formula, symmetry, system, functional, remark, result
pristine Ru(0001) slab, -, "band of the C-O stretch of CO bonded to Ni and Ru (2 modes per cell) at the reacting site after the step Ni(CO)4 → Ni(CO)3* + CO*, computational cell 1.0 nm² in area", rev-vdW-DF2, the product may have lower forms, avg. bond length (stretching bonds) 1.175 angstrom
amorphous Ga-Zn-O with Ga:Zn = 2:1, -, "Ga atom (bonded to 4 O; 2.44 Å from the defect) at an O vacancy with one H 3.0 Å away (charge -1; as H on metal; the missing O was bonded to 2 Ga and 2 Zn; the metals nearest to the vacant site are Ga at 1.1 Å, Ga at 1.7 Å, Zn at 2.5 Å, Ga at 3.2 Å and Zn at 3.4 Å)", r²SCAN, "not checked against measurements; a learned potential made the glass; metals trap two of the electrons; includes a lasting rearrangement of the glass; without the cell's charged background, about 0.2 eV higher per unit of positive charge; with the core hole its sign may differ", initial-state gallium 1s core-electron binding energy minus its mean value in the film without defects -0.24 eV; initial-state Ga 1s core-level shift (CLS) from the same atom's binding energy in the pristine structure -0.26 eV
the gas-phase ion-pair formation e⁻ + Ni(OH)(hfac) → Ni(OH)⁺ + hfac⁻ + e⁻, -, hfac: hexafluoroacetylacetonato, r²SCAN-D4//ωB97X-D3(BJ), not checked against measurements, thermochemical onset at 0 K 8.90 eV
amorphous indium gallium zinc oxide with an atomic ratio of In:Ga:Zn = 5:1:6, -, "In atom (bonded to 5 O; 3.45 Å from the defect) at interstitial H (charge -1; as a hydroxyl; nearest metals Zn at 2.5 Å, Zn at 2.6 Å, Ga at 2.7 Å, In at 2.7 Å and In at 2.8 Å)", r²SCAN, "such values missed their lab check, which had only other elements; a learned potential made the glass; it may ionize in a larger cell; metals trap two of the electrons, and in HSE06 such forms are almost never as stable as charge +1; includes a lasting rearrangement of the glass", indium-115 quadrupolar coupling C_Q 116 MHz; quadrupolar asymmetry 0.87
the reaction Ta(CH3O)5(NH2)* + H* → Ta(CH3O)4(NH2)* + CH3OH* on N-terminated ε-TaN(10-11), -, -, rev-vdW-DF2, this method puts whole depositions too far uphill; a bond is so stretched that an adsorbate may be little more than its pieces, ΔE_rxn (species adsorbed separately) -0.28 eV
"HfO₂(1̄11) (monoclinic, hydroxylated, 2.3 terminal OH + 2.3 bridging OH + 2.3 H₂O per nm²)", -, "F atom (bonded to Mo; accepting an H bond from O) of intact adsorbed MoF6, adsorbed at a surface density of 0.76 × 10¹⁴ per cm²", PBEsol ΔSCF on r²SCAN+rVV10 geometries, "not checked against measurements; a bond of the surface opens; less sure, as electrons probably drifted into a level that the hole pulls down", F 1s BE shift (reference: F attached to Mo in MoF₆ vapor) -2.99 eV
polar orthorhombic (Pca21) Hf₀.₅Zr₀.₅O₂ with Mg on 6.25% of the cation sites and compensating vacancies on 3.12% of the O sites, -, "(111) film, biaxial strain ε = -2%, one quasi-random cation arrangement in a Hf₁₅Zr₁₅Mg₂O₆₂ cell", LDA, not checked against measurements, "mean static relative permittivity at constant strain 23.4; ε_zz^S (static, z along the film normal) 25.1; direction-averaged optical permittivity 5.17; ε_a at fixed strain (static, long axis) 19.0; ε_22(0), electronic plus ionic, at fixed strain 23.1; κ along the polar axis c (static, fixed strain) 28.2"
amorphous phase of WO₃, -, "reaction W-O + HCl → W-Cl + H-O of one molecule with one W-O bond, at a typical 1.69 Å W–O bond, attacked W bonded to 5 O, leaving O bonded to 1 W", PBE0-D3(BJ) on r²SCAN+rVV10 geometries, "the same calculation in r2SCAN+rVV10 missed its lab check on reaction energies; a learned potential made the glass; its cells are open ones, with large voids; the search is unsure in glasses with a metal; the attacked bond doesn't fully break", ΔE_r with respect to the isolated gas molecule and the empty glass host (exothermic if < 0) 0.02 eV
amorphous In-Zn oxide (In:Zn = 1:2), -, "O atom (bonded to 2 In and 2 Zn; to 2 In and 1 Zn without the defect; 3.90 Å from the defect) at an O vacancy holding two H (charge 0; as two H on metals; the missing O was bonded to 2 In and 1 Zn; nearest metals Zn at 1.8 Å, In at 1.9 Å, In at 2.4 Å, In at 3.1 Å and Zn at 3.6 Å)", LAK on r²SCAN geometries, such values missed their lab check; a learned potential made the glass, nuclear quadrupole coupling constant C_Q of ¹⁷O 2.70 MHz
gaseous SbMe2(NEtMe), -, name: (ethylmethylamido)dimethylantimony, ωB97M-V//ωB97X-D3(BJ), -, ΔE for cation relaxation from the neutral equilibrium structure -0.57 eV
Ga_Ru in a-Ru₃₇Ta₃₇N₂₆, -, mean value over the sites sampled, r²SCAN, not checked against measurements; a learned potential made the glass; some hops end in hardly any well; only 1 site gave a value; sites were chosen for an easy hop of the host's atom, migration barrier into a neighboring Ru vacancy 0.98 eV
gaseous Ga(NH2)3, -, name: triamidogallium, G0W0@ωB97X-D3(BJ)//ωB97X-D3(BJ), not checked against measurements, "ionization energy of occupied level 2, counted from the highest, degenerate levels grouped 10.4 eV; ionization energy of occupied level 3, counted from the highest, degenerate levels grouped 12.8 eV; ionization energy of occupied level 4, counted from the highest, degenerate levels grouped 15.9 eV; ionization energy of occupied level 5, counted from the highest, degenerate levels grouped 16.3 eV; ionization energy of occupied level 6, counted from the highest, degenerate levels grouped 25.0 eV; ionization energy of occupied level 7, counted from the highest, degenerate levels grouped 25.4 eV"
NbSi2, P6222, "Pd migration by the vacancy mechanism, on Si's site, paired with a vacancy of Si", RPBE on r²SCAN geometries, not checked against measurements, solute–vacancy binding energy (positive = attractive) 0.32 eV
IGZO (InGaZnO₄), P2/m, "Li_Zn-N_O complex, ordered cation arrangement, at the O site with 2 Ga and 2 Zn nearest neighbours, mean distance 1.99 Å, net magnetization 1 μB in charge state +3 and 2 μB in charge state +2, metastable structure in charge state +2", HSE06 + one-dimensional multiphonon theory, "one charge is never the lowest (negative U); from an extrapolated curve; near or past the s-wave limit, so it only shows fast capture; such values missed their lab check badly, and real capture can be far faster", "direct multiphonon-emission cross section for conduction-band electron capture at room temperature, q = +3 9e-13 cm²; direct multiphonon-emission cross section for conduction-band electron capture at 150 K, q = +3 5.2e-13 cm²; direct multiphonon-emission cross section for conduction-band electron capture at 450 K, q = +3 1.1e-12 cm²; electron trapping coefficient at room temperature via direct multiphonon emission, trap charge state +3 prior to capture 2.1e-05 cm³/s; apparent activation energy for thermally activated electron capture, from σ_n(T) near 300 K, capture at charge +3 0.02 eV"
a single W adatom on Rh(111) with a quarter monolayer of O, -, -, RPBE, "the same calculation in r2SCAN+rVV10 missed its lab check on metal adatoms; the adatom is metastable, as it's lower once it enters or rearranges the surface; the added element's arrangement is assumed", "E_ad, free-atom reference (negative for exothermic adsorption) -4.767 eV"
Ga_Si near the a-SiO₂/a-InGaZnO₄ interface (model 2), -, "5.7 Å deep in the a-SiO₂ layer measured from interface 1, bonded to 4 O", TASK, one site in one model; one charge is only metastable; the same calculation in HSE06 missed its lab check, (0/-1) charge transition level above the VBM of amorphous InGaZnO₄ -0.45 eV
zinc-blende indium phosphide, -, "N_P-O_P complex, charge 0, spin 1/2, about Cs symmetry, nucleus: N with 4 In at 2.23 to 2.25 Å, part of the defect, 2.25 Å from the atom with the most spin", r²SCAN on HSE06 geometries, -, e²Qq/h (¹⁴N) -0.28 MHz; N↑ − N↓ in the atom's Voronoi cell 0.094 electrons
"V-substituted InGaZnO₄ (R3m, 11.1% of the Zn sublattice, 1.4×10²¹ cm⁻³)", -, "layered Ga/Zn ordering, periodically repeated neutral impurities, r2SCAN lattice of the pure host crystal, spin-orbit coupling not included", r²SCAN, not checked against measurements, "VBM energy of the doped crystal relative to the pristine VBM, after alignment at the host cores -0.183 eV; retained spectral weight at the valence band maximum (VBM) 69 %; V-projected weight of the valence-band edge 0.7 %; spin splitting at the top of the valence band (E_minority − E_majority) 0.008 eV; CBM shift upon doping, with host-core alignment 0.003 eV; conduction-band-edge spectral weight after doping 99 %"
WSi2, I4/mmm, "Ca migration by the vacancy mechanism, on Si's site, paired with a vacancy of Si", r²SCAN, not checked against measurements; activation energies built on it missed their lab check, "in-plane migration barrier, (001) plane 1.40 eV; upper bound on the barrier to 3D long-range migration, E_m 2.34 eV; highest saddle-point energy for solute jumps, relative to the most stable solute–vacancy pair 0.23 eV"
SiMe3(NMe2) adsorbed on bare α-Al2O3(1-102), -, "undissociated, 0.82 molecules/nm²", HSE06-D3//r²SCAN+rVV10, not checked against measurements, E_ads (negative for stable adsorption) -1.90 eV
bare Al(111), -, "ordered monolayer of the alkyne C6H10 (R-C≡CH → RCC* + ½ H2, R = butyl), 3.63 molecules per nm², 1 per cell", rev-vdW-DF2, this kind of calculation missed its lab check; such changes were mostly too negative; a thicker slab binds a little more weakly, ΔΦ -1.12 eV
F on O's site in amorphous In-Ga oxide (In:Ga = 1:1), -, "at an O site originally bonded to Ga at 1.84 Å, Ga at 1.86 Å, In at 2.08 Å", HSE06, a learned potential made the glass; not checked against measurements; one site in one model, "Fermi level, counted upwards from the conduction band minimum, at which the ion takes two electrons and parts into a neutral O vacancy and a distant ion (charge +1) 0.68 eV"
nickel adatom defect on an unsupported 2H-MoS₂ monolayer with 4% in-plane biaxial tensile strain, -, -, rev-vdW-DF2, -, most stable charge state for E_F at midgap 0.00 e
"initially bare tetragonal SrTiO3(001), SrO-ended, after replacing 14.9 O per nm² by S", -, "periodic surface cell, 1.21 nm² in area", rev-vdW-DF2//r²SCAN+rVV10, "a rebuilt layer, which a real surface needn't reach; the slab may be too thin", "vacuum-level shift ΔE_vac from the unmodified surface, with the slab-interior potential as reference 2.46 eV"